crystal & space group & method & result \\
\hline
Sr2Rh6As5 & I4/mmm & r²SCAN & DOS(E$_F$) 0.44 per eV per atom \\
Mg$_5$In$_{12}$Sn$_2$ & C2/m, monoclinic & r²SCAN & N(E$_F$) with SOC 0.40 per eV per atom \\
Sr2Pd4SnGe3 & P-4m2 & r²SCAN & Drude plasma frequency 4.85 eV; Fermi velocity v$_F$ (rms) 6.44 ×10⁵ m/s; ρ$_{0λ}$ product 13.8 ×10⁻¹⁶ Ω m²; lowest plasma frequency ω$_p$ 2.81 eV; largest principal plasma frequency 5.60 eV; ρλ along the most favorable axis 10.2 ×10⁻¹⁶ Ω m² \\
La3AgAu & Cmcm & r²SCAN & B$_0$ 45 GPa \\
Ca$_4$CuGa & I422, tetragonal & r²SCAN & mean Bader effective charge Q$_B$ of Ca 1.17 e; mean Bader effective charge Q$_B$ of Cu -2.22 e; mean Bader effective charge Q$_B$ of Ga -2.47 e \\
C36 HfZn$_2$ & - & r²SCAN & net magnetic moment μ 0.34 μB per atom \\
Ti2IrGa & F-43m & r²SCAN & σ$_{abs}$/V for a small spherical nanoparticle in water at λ = 400–700 nm 8.3 μm²/μm³; σ$_{abs}$/V for a small spherical nanoparticle in water at λ = 700–1350 nm 1.0 μm²/μm³ \\
CaSi(BO3)2 & R-3 & r2SCAN shifted to the HSE06 gap & refractive index at 589 nm (E ⊥ c) 1.73; index of refraction for c-polarized light (589 nm) 1.67 \\
CsPuSnTe$_3$ & P2$_1$/m, monoclinic & r2SCAN+rVV10 shifted to the HSE06 gap & calculated blueshift of the absorption onset from the bandgap 0.27 eV; lowest photon energy with direct absorption coefficient α$_{dir}$ ≥ 10 μm⁻¹ 2.24 eV; direct contribution to the absorption coefficient at 589 nm 9.2 per μm; limiting efficiency of a 0.5-micrometre-thick solar cell based on the direct absorption spectrum 26.9 % \\
monoclinic Cs3RbK2Cl6 & C2/m, #12 & r2SCAN+rVV10 & electron occupation of the 3p subshell per chlorine atom 5.8; centroid of the occupied Cl 3p PDOS (E$_{VBM}$ = 0) -0.33 eV \\
YRh$_3$Sn$_2$ & P6mm, hexagonal & r²SCAN & unscreened intraband plasma energy 4.49 eV; unscreened plasma energy (minimum over polarisation directions) 3.00 eV; lowest plasmon energy ħω_pl 11.31 eV; quasi-static Q$_{LSPR}$ (−ε$_1$/ε$_2$) at 633 nm 0.31; solar absorptance at zero transmittance 44 %; T$_{lum}$ (film thickness 10 nm) 36 % \\
Ni2Al2Si & Pmmn & r²SCAN & unscreened intraband plasma energy 5.85 eV; unscreened plasma energy (minimum over polarisation directions) 4.40 eV; lowest plasmon energy ħω_pl 18.64 eV; solar absorptance at zero transmittance 42 %; T$_{lum}$ (film thickness 10 nm) 40 %; width of the hyperbolic frequency range 0.00 eV \\
LiCrP$_2$S$_7$ & C2, monoclinic & r2SCAN+rVV10 shifted to the HSE06 gap & refractive index in the long-wavelength limit 2.16; high-frequency dielectric constant 4.68; n at 589 nm 2.27; birefringence Δn at long wavelengths 0.193; birefringence at a wavelength of 589 nm 0.245; Abbe no. 13 \\
BaAu$_{12}$Ga$_6$ & R$\bar{3}$m, rhombohedral & r²SCAN & product of resistivity and electron mean free path along the least favourable axis 18.0 ×10⁻¹⁶ Ω m² \\
Gd$_2$Cu$_2$In & P4/mbm, tetragonal & r²SCAN & G 37.2 GPa; E-modulus 95.8 GPa; Poisson's ratio σ 0.29; D$_{calc}$ 8.56 g/cm^3; K 74.9 GPa; universal elastic anisotropy index 0.57 \\
CeNi9In2 & P4/mbm & r²SCAN & cell volume per atom 13.5 A^3/atom \\
FrCeCdTe$_3$ & Cmcm, orthorhombic & r2SCAN+rVV10 & first-neighbor distance r(Cd–Te) 2.81 Å; first-neighbor distance r(Ce–Te) 3.21 Å; first-neighbor distance r(Fr–Te) 3.88 Å \\
Ti$_3$Ni$_2$Rh & P4/mmm, tetragonal & r²SCAN & mean Bader effective charge Q$_B$ of Ti 1.35 e; mean Bader effective charge Q$_B$ of Ni -1.32 e; mean Bader effective charge Q$_B$ of Rh -1.42 e \\
Fe$_6$Ni$_5$Pd & Cmmm, orthorhombic & r²SCAN & C$_{11}$ 234 GPa; C$_{12}$ 179 GPa; C$_{13}$ 153 GPa; C$_{22}$ 235 GPa; C$_{23}$ 151 GPa; C$_{33}$ 296 GPa \\
YAuOS & P222$_1$, orthorhombic & r²SCAN & calculated lowest direct bandgap 2.42 eV; calculated band gap including spin-orbit coupling 2.27 eV \\
HgC$_2$NH$_2$I$_2$ & P$\bar{1}$, triclinic & r2SCAN+rVV10 & G 5.2 GPa; E-modulus 13.2 GPa; Poisson's ratio σ 0.28; D$_{calc}$ 4.81 g/cm^3; K 10.2 GPa; universal elastic anisotropy index 2.1 \\
Zr$_6$SnTe & Pm$\bar{3}$, cubic & r²SCAN & NN Zr–Zr separation 2.77 Å; first-neighbor distance r(Zr–Sn) 3.13 Å; first-neighbor distance r(Zr–Te) 3.15 Å \\
YSnBi$_2$ & P4/mmm, tetragonal & r2SCAN+rVV10 & product of resistivity and electron mean free path along the least favourable axis 17.9 ×10⁻¹⁶ Ω m² \\
Zr2Cu2GeSiP2 & P-4m2 & r²SCAN & B$_0$ 142 GPa \\
GaAm2SbO7 & Imma & r²SCAN & size of the Sb NMR quadrupolar coupling C$_Q$ 166 MHz; highest zero-field quadrupole resonance frequency of the Sb nuclei 49.1 MHz \\
YMo$_2$Si$_2$C & P4/mmm, tetragonal & r²SCAN & reflectance dip wavelength 440 nm; minimum reflectance of the dip 42 % \\
Y$_5$Rh$_2$Au & I4/mcm, tetragonal & r²SCAN & magnetization 0.021 T; spin polarization P at the Fermi energy -4 % \\
Y$_5$Ni$_2$Se$_2$ & Cmce, orthorhombic & r²SCAN & cell volume per atom 23.0 A^3/atom \\
La8IrCu2 & C2/m & r²SCAN & width of the hyperbolic frequency range 0.00 eV; mean imaginary dielectric constant ε₂ due to interband transitions at wavelengths of 800 to 2500 nm 51 \\
MnNiP$_2$ & Pmn2$_1$, orthorhombic & r²SCAN & size of the Ni NMR quadrupolar coupling C$_Q$ 5.99 MHz; highest zero-field quadrupole resonance frequency of the Ni nuclei 3.03 MHz \\
Hf$_2$ZrNi$_9$ & P4/mmm, tetragonal & r²SCAN & σ$_{abs}$/V for a small spherical nanoparticle in water at λ = 400–700 nm 7.8 μm²/μm³; σ$_{abs}$/V for a small spherical nanoparticle in water at λ = 700–1350 nm 1.5 μm²/μm³ \\
TiNiIrGa & I-4m2 & r²SCAN & ε″ (interband, 3 eV) 18; ε″ (interband, 5 eV) 11 \\